Computed values

Calculations on Nb1 W1 (P4/nmm, No. 129) with phonons alone in r²SCAN, at 300 K yield a mean free path of electrons at 300 K in r2SCAN of 14.2 nm.